Relaxed structures from a DFT study of Zr on Mg's site in MgZnO2 (Pmc21)

They can include metastable forms and reference structures, such as a clean host or a free molecule. Learned potentials proposed many of the starting structures, and made any amorphous part.

A periodic cell (Mg15O32Zn16Zr, charge +2), relaxed in r2SCAN with forces of up to 0.50 eV/Å left:
64
Lattice="-6.5291 5.614 5.1527 -6.5291 5.614 -5.1527 -6.5291 -5.614 5.1527" pbc="T T T"
Mg -6.525 4.583 -2.492
O -8.183 3.738 -1.988
O -4.867 3.737 -1.988
O -9.807 6.526 -1.97
Mg -9.705 0.952 -0.01
Mg -6.526 0.968 0.002
Mg -3.346 0.951 -0.009
Zn -8.162 3.746 -0.004
Zn -4.891 3.745 -0.004
Zn -11.395 3.854 -0.028
Mg -13.056 6.561 0.016
Mg -9.788 6.559 0.002
Zn -11.338 9.281 -0.022
Zr -13.054 0.959 0.078
O -6.526 4.731 0.543
O -11.366 1.892 0.595
O -8.137 1.885 0.607
O -4.915 1.883 0.606
O -13.055 4.67 0.612
O -9.777 4.7 0.616
O -11.417 7.454 0.6
O -13.056 10.26 0.635
Mg -6.525 4.618 2.499
Mg -9.783 -0.955 2.573
Mg -3.268 -0.957 2.573
Mg -6.527 -0.944 2.568
Zn -8.136 1.869 2.588
Zn -4.916 1.868 2.587
Mg -13.055 4.668 2.59
Mg -9.78 4.665 2.582
Zn -14.686 7.471 2.584
Zn -11.425 7.471 2.585
Zn -14.752 1.903 2.68
Zn -11.358 1.904 2.678
O -13.054 0.918 3.018
O -8.148 -1.877 3.163
O -4.904 -1.877 3.161
O -9.774 0.913 3.184
O -6.526 0.912 3.202
O -14.694 3.768 3.169
O -11.416 3.768 3.168
O -8.142 3.765 3.171
O -4.909 3.763 3.171
O -16.34 6.536 3.185
O -13.055 6.536 3.183
O -9.77 6.536 3.186
Zn -8.187 -1.762 5.126
Mg -13.056 0.967 5.056
Zn -8.245 3.668 5.13
Mg -9.792 0.944 5.156
Zn -14.677 3.769 5.159
Zn -11.435 3.767 5.157
O -8.215 -3.723 5.749
O -14.671 1.862 5.7
O -11.44 1.861 5.699
O -9.805 -0.915 5.768
O -8.164 1.841 5.752
O -16.329 4.708 5.754
O -13.055 4.708 5.755
O -9.783 4.707 5.754
Mg -9.801 -0.949 7.735
Zn -14.754 1.905 7.657
Zn -11.358 1.904 7.656
O -13.054 0.906 8.378

A periodic cell (Mg39O80Zn40Zr, charge +2), relaxed in r2SCAN with forces of up to 0.16 eV/Å left:
160
Lattice="13.0582 0 0 6.5291 5.614 -10.3053 6.5291 11.228 5.1527" pbc="T T T"
Mg 9.811 4.639 -7.721
Mg 13.059 4.649 -7.735
Mg 16.307 4.637 -7.722
Zn 11.455 7.498 -7.717
Zn 14.664 7.496 -7.716
Mg 9.814 10.298 -7.725
Mg 13.057 10.286 -7.731
Mg 16.298 10.298 -7.725
Mg 19.585 10.298 -7.712
Mg 6.53 4.568 -7.636
Zn 8.234 7.515 -7.596
Zn 17.88 7.515 -7.597
O 6.528 6.521 -7.286
O 17.945 9.389 -7.157
O 21.226 9.389 -7.157
O 9.818 6.514 -7.125
O 13.058 6.515 -7.121
O 16.299 6.512 -7.124
O 11.429 9.372 -7.14
O 14.685 9.371 -7.14
O 13.054 12.158 -7.122
O 16.309 12.163 -7.124
O 19.583 12.164 -7.134
O 22.857 12.162 -7.124
Zn 11.44 3.743 -5.172
Zn 14.682 3.741 -5.173
Mg 6.529 6.556 -5.217
Mg 13.057 12.162 -5.153
Mg 16.325 12.164 -5.154
Mg 19.586 12.195 -5.162
Mg 22.846 12.164 -5.154
Zn 14.785 14.89 -5.176
Zn 24.389 14.889 -5.175
Zn 17.963 14.971 -5.156
Zn 21.207 14.973 -5.158
Zn 4.874 3.72 -5.144
Zn 8.189 3.721 -5.141
Mg 9.819 6.551 -5.141
Mg 13.059 6.56 -5.149
Mg 16.298 6.55 -5.139
Zn 8.163 9.366 -5.143
Zn 11.431 9.351 -5.147
Zn 14.679 9.351 -5.147
Zn 17.945 9.366 -5.142
O 6.531 4.689 -4.616
O 8.157 7.457 -4.633
O 11.433 7.469 -4.562
O 14.684 7.469 -4.563
O 17.959 7.457 -4.632
O 9.793 10.298 -4.557
O 16.317 10.298 -4.557
O 19.584 10.312 -4.581
O 11.426 13.066 -4.557
O 14.688 13.068 -4.557
O 17.947 13.094 -4.582
O 21.226 13.095 -4.583
O 19.586 15.934 -4.554
O 9.811 4.678 -4.549
O 13.061 4.683 -4.547
O 16.31 4.677 -4.549
O 13.056 10.302 -4.542
O 13.058 15.887 -4.514
O 16.31 15.941 -4.544
O 22.864 15.94 -4.545
Zn 4.911 1.865 -2.585
Zn 8.15 1.864 -2.585
Zn 11.347 1.904 -2.633
Zn 14.768 1.905 -2.632
Mg 6.529 4.655 -2.623
Mg 9.79 4.661 -2.581
Mg 13.058 4.663 -2.585
Mg 16.327 4.662 -2.581
Zn 8.156 7.47 -2.619
Zn 11.43 7.485 -2.574
Zn 14.68 7.485 -2.574
Zn 17.96 7.47 -2.618
Mg 9.796 10.254 -2.585
Mg 13.059 10.259 -2.571
Mg 16.32 10.254 -2.585
Mg 19.588 10.261 -2.607
Zn 11.42 13.058 -2.566
Zn 14.698 13.061 -2.564
Zn 17.957 13.082 -2.598
Zn 21.22 13.082 -2.599
O 4.9 3.748 -2.006
O 8.159 3.747 -2.008
O 11.432 3.737 -1.974
O 14.684 3.739 -1.973
O 6.529 6.521 -2.012
O 9.788 6.529 -1.99
O 13.056 6.518 -1.961
O 16.326 6.53 -1.992
O 8.157 9.348 -2.023
O 17.96 9.348 -2.023
O 11.425 9.36 -1.984
O 14.691 9.359 -1.984
O 9.782 12.127 -1.986
O 13.059 12.135 -1.97
O 16.335 12.127 -1.986
O 19.588 12.131 -2.008
O 11.402 14.951 -1.989
O 14.717 14.953 -1.986
O 17.965 14.961 -1.998
O 21.211 14.96 -1.998
Mg 19.589 12.179 -0.053
Mg 3.351 0.951 -0.006
Mg 6.53 0.963 0
Mg 9.709 0.951 -0.005
Zn 4.924 3.762 -0.013
Zn 8.137 3.762 -0.017
Zn 11.389 3.87 -0.01
Zn 14.729 3.87 -0.009
Mg 6.529 6.583 -0.034
Mg 9.775 6.6 -0.015
Mg 13.059 6.59 0.009
Mg 16.342 6.6 -0.017
Zn 8.164 9.365 -0.037
Zn 11.43 9.357 0.003
Zn 14.695 9.357 0.003
Zn 17.958 9.365 -0.038
Mg 9.793 12.168 -0.023
Mg 13.061 12.169 0.001
Mg 16.329 12.169 -0.023
Zr 13.059 0.959 0.112
O 1.679 1.889 0.601
O 4.918 1.887 0.597
O 8.142 1.887 0.597
O 11.38 1.889 0.6
O 3.293 4.721 0.603
O 6.531 4.721 0.6
O 9.767 4.721 0.602
O 13.059 4.685 0.61
O 8.147 7.496 0.58
O 11.417 7.471 0.587
O 14.7 7.471 0.588
O 17.969 7.496 0.579
O 9.786 10.307 0.595
O 13.062 10.302 0.607
O 16.336 10.308 0.595
O 19.59 10.325 0.581
O 11.42 13.07 0.587
O 14.702 13.07 0.587
O 17.969 13.076 0.582
O 21.21 13.075 0.583
Mg 6.528 10.224 2.52
Zn 4.897 7.48 2.561
Zn 8.149 7.481 2.562
Zn 11.414 7.492 2.576
Zn 14.692 7.493 2.577
Mg 9.795 10.268 2.558
Mg 13.058 10.266 2.575
Mg 16.321 10.267 2.558
O 8.153 9.383 3.174
O 11.418 9.376 3.167
O 14.698 9.377 3.167
O 17.963 9.382 3.174
O 9.783 12.141 3.191
O 13.06 12.14 3.183
O 16.334 12.139 3.192
O 19.587 12.128 3.271

A periodic cell (Mg15O32Zn16Zr, charge +2), relaxed in HSE06 with forces of up to 0.15 eV/Å left:
64
Lattice="-6.5291 5.614 5.1527 -6.5291 5.614 -5.1527 -6.5291 -5.614 5.1527" pbc="T T T"
Mg -6.526 4.589 -2.496
O -8.179 3.738 -1.988
O -4.873 3.738 -1.988
O -9.807 6.529 -1.971
Mg -9.708 0.951 -0.011
Mg -6.526 0.97 0.002
Mg -3.344 0.951 -0.011
Zn -8.161 3.743 -0.004
Zn -4.891 3.743 -0.004
Zn -11.394 3.848 -0.026
Mg -13.055 6.562 0.016
Mg -9.789 6.561 0.003
Zn -11.341 9.283 -0.026
Zr -13.055 0.952 0.082
O -6.526 4.731 0.545
O -11.386 1.878 0.59
O -8.141 1.881 0.608
O -4.911 1.881 0.608
O -13.055 4.667 0.606
O -9.778 4.699 0.612
O -11.418 7.457 0.602
O -13.055 10.281 0.625
Mg -6.526 4.617 2.502
Mg -9.788 -0.954 2.573
Mg -3.264 -0.954 2.573
Mg -6.526 -0.945 2.569
Zn -8.133 1.867 2.587
Zn -4.919 1.867 2.587
Mg -13.055 4.666 2.587
Mg -9.779 4.665 2.581
Zn -14.684 7.47 2.587
Zn -11.426 7.47 2.587
Zn -14.754 1.904 2.678
Zn -11.357 1.904 2.678
O -13.055 0.923 3.018
O -8.15 -1.876 3.163
O -4.902 -1.876 3.163
O -9.774 0.915 3.182
O -6.526 0.909 3.202
O -14.695 3.767 3.168
O -11.415 3.767 3.168
O -8.143 3.763 3.17
O -4.91 3.764 3.17
O -16.341 6.535 3.183
O -13.055 6.532 3.182
O -9.769 6.536 3.183
Zn -8.188 -1.766 5.126
Mg -13.055 0.969 5.063
Zn -8.24 3.669 5.127
Mg -9.792 0.947 5.156
Zn -14.675 3.772 5.157
Zn -11.435 3.772 5.157
O -8.195 -3.736 5.741
O -14.671 1.865 5.704
O -11.439 1.866 5.705
O -9.804 -0.914 5.765
O -8.163 1.843 5.755
O -16.33 4.707 5.752
O -13.055 4.711 5.756
O -9.78 4.707 5.752
Mg -9.802 -0.949 7.733
Zn -14.752 1.905 7.66
Zn -11.359 1.905 7.66
O -13.055 0.903 8.405

A periodic cell (Mg15O32Zn16Zr, charge +1, net moment 1 μB), relaxed in HSE06:
64
Lattice="-6.5291 5.614 5.1527 -6.5291 5.614 -5.1527 -6.5291 -5.614 5.1527" pbc="T T T"
Mg -6.523 4.587 -2.499
O -8.177 3.737 -1.996
O -4.869 3.737 -1.996
O -9.806 6.528 -1.976
Mg -9.708 0.952 -0.021
Mg -6.523 0.972 -0.009
Mg -3.338 0.952 -0.02
Zn -8.159 3.75 -0.011
Zn -4.886 3.75 -0.011
Zn -11.394 3.853 -0.036
Mg -13.052 6.567 0.005
Mg -9.786 6.563 -0.003
Zn -11.339 9.292 -0.035
Zr -13.052 0.947 0.09
O -6.523 4.735 0.542
O -11.385 1.882 0.578
O -8.138 1.884 0.594
O -4.908 1.884 0.594
O -13.052 4.68 0.602
O -9.775 4.705 0.606
O -11.415 7.463 0.588
O -13.052 10.283 0.624
Mg -6.523 4.622 2.498
Mg -9.786 -0.952 2.565
Mg -3.261 -0.952 2.565
Mg -6.523 -0.943 2.56
Zn -8.132 1.865 2.576
Zn -4.915 1.865 2.576
Mg -13.052 4.669 2.58
Mg -9.776 4.669 2.572
Zn -14.683 7.469 2.574
Zn -11.421 7.469 2.574
Zn -14.751 1.906 2.669
Zn -11.353 1.906 2.669
O -13.052 0.919 3.009
O -8.148 -1.872 3.152
O -4.898 -1.872 3.152
O -9.769 0.914 3.177
O -6.523 0.91 3.193
O -14.693 3.771 3.159
O -11.411 3.771 3.159
O -8.141 3.762 3.156
O -4.905 3.762 3.157
O -16.336 6.536 3.175
O -13.052 6.535 3.174
O -9.768 6.536 3.175
Zn -8.181 -1.761 5.117
Mg -9.79 0.949 5.149
Mg -13.052 0.97 5.053
Zn -8.235 3.679 5.117
Zn -14.672 3.775 5.151
Zn -11.432 3.775 5.151
O -8.19 -3.731 5.731
O -8.16 1.849 5.741
O -14.667 1.867 5.694
O -11.437 1.867 5.694
O -16.326 4.713 5.747
O -13.052 4.718 5.748
O -9.778 4.713 5.747
O -9.8 -0.909 5.759
Mg -9.799 -0.945 7.725
Zn -14.742 1.902 7.656
Zn -11.363 1.902 7.656
O -13.052 0.899 8.412

A periodic cell (Mg15O32Zn16Zr, charge +2), relaxed in DD-RSH-CAM with forces of up to 0.23 eV/Å left:
64
Lattice="-6.5291 5.614 5.1527 -6.5291 5.614 -5.1527 -6.5291 -5.614 5.1527" pbc="T T T"
Mg -6.526 4.6 -2.494
O -8.174 3.744 -1.992
O -4.878 3.744 -1.992
O -9.804 6.531 -1.965
Mg -9.708 0.941 -0.013
Mg -3.344 0.941 -0.013
Mg -6.526 0.962 0.001
Zn -8.162 3.742 -0.004
Zn -4.891 3.742 -0.004
Zn -11.393 3.848 -0.026
Mg -13.055 6.557 0.013
Mg -9.789 6.553 0.003
Zn -11.342 9.28 -0.026
Zr -13.055 0.946 0.078
O -11.393 1.868 0.585
O -8.143 1.872 0.599
O -4.909 1.873 0.599
O -13.055 4.669 0.607
O -9.777 4.7 0.616
O -6.526 4.726 0.557
O -11.417 7.451 0.596
O -13.055 10.285 0.629
Mg -6.526 4.617 2.508
Mg -9.793 -0.945 2.573
Mg -6.526 -0.938 2.571
Mg -3.259 -0.945 2.573
Zn -8.136 1.863 2.584
Zn -4.917 1.864 2.584
Mg -13.055 4.672 2.585
Mg -9.78 4.674 2.58
Zn -14.683 7.47 2.585
Zn -11.428 7.47 2.585
Zn -14.751 1.907 2.679
Zn -11.359 1.906 2.68
O -13.055 0.925 3.031
O -8.154 -1.867 3.158
O -4.898 -1.867 3.158
O -9.777 0.917 3.187
O -6.526 0.911 3.204
O -14.696 3.773 3.164
O -11.414 3.773 3.165
O -8.146 3.765 3.166
O -4.907 3.766 3.166
O -16.34 6.538 3.187
O -13.055 6.532 3.186
O -9.77 6.538 3.187
Zn -8.188 -1.765 5.126
Mg -13.055 0.959 5.076
Zn -8.239 3.666 5.127
Mg -9.793 0.94 5.156
Zn -14.674 3.773 5.156
Zn -11.436 3.774 5.157
O -8.188 -3.745 5.737
O -8.164 1.837 5.748
O -14.673 1.862 5.7
O -11.437 1.862 5.7
O -9.804 -0.914 5.768
O -16.331 4.705 5.755
O -13.055 4.71 5.762
O -9.779 4.705 5.755
Mg -9.801 -0.94 7.732
Zn -14.754 1.908 7.66
Zn -11.357 1.908 7.661
O -13.055 0.904 8.412

A periodic cell (Mg15O32Zn16Zr, charge +1, net moment 1 μB), relaxed in DD-RSH-CAM with forces of up to 0.15 eV/Å left:
64
Lattice="-6.5291 5.614 5.1527 -6.5291 5.614 -5.1527 -6.5291 -5.614 5.1527" pbc="T T T"
Mg -6.523 4.6 -2.499
O -8.172 3.745 -1.999
O -4.874 3.744 -1.999
O -9.803 6.531 -1.971
Mg -9.708 0.942 -0.022
Mg -3.338 0.942 -0.022
Mg -6.523 0.963 -0.01
Zn -8.16 3.748 -0.01
Zn -4.886 3.748 -0.01
Zn -11.394 3.852 -0.035
Mg -13.052 6.561 0.002
Mg -9.786 6.555 -0.005
Zn -11.34 9.29 -0.035
Zr -13.052 0.94 0.084
O -11.391 1.873 0.575
O -8.14 1.875 0.587
O -4.906 1.875 0.587
O -13.052 4.681 0.603
O -9.775 4.704 0.609
O -6.523 4.729 0.552
O -11.414 7.456 0.583
O -13.052 10.286 0.626
Mg -6.523 4.623 2.503
Mg -9.79 -0.943 2.565
Mg -6.523 -0.935 2.561
Mg -3.256 -0.943 2.565
Zn -8.134 1.863 2.574
Zn -4.912 1.863 2.574
Mg -13.052 4.676 2.578
Mg -9.777 4.677 2.571
Zn -14.681 7.471 2.573
Zn -11.423 7.471 2.573
Zn -14.748 1.908 2.671
Zn -11.356 1.908 2.671
O -13.052 0.922 3.022
O -8.151 -1.862 3.148
O -4.895 -1.862 3.148
O -9.772 0.917 3.181
O -6.523 0.913 3.194
O -14.693 3.777 3.156
O -11.411 3.777 3.156
O -8.143 3.765 3.153
O -4.903 3.765 3.153
O -16.334 6.539 3.178
O -13.052 6.536 3.178
O -9.77 6.539 3.179
Zn -8.181 -1.762 5.117
Mg -9.789 0.941 5.149
Mg -13.052 0.959 5.066
Zn -8.235 3.676 5.118
Zn -14.671 3.775 5.15
Zn -11.433 3.775 5.15
O -8.185 -3.741 5.728
O -8.161 1.842 5.736
O -14.669 1.862 5.691
O -11.435 1.862 5.691
O -16.326 4.711 5.75
O -9.777 4.71 5.75
O -9.8 -0.91 5.762
O -13.052 4.717 5.754
Mg -9.798 -0.937 7.724
Zn -14.745 1.906 7.657
Zn -11.36 1.906 7.657
O -13.052 0.901 8.414
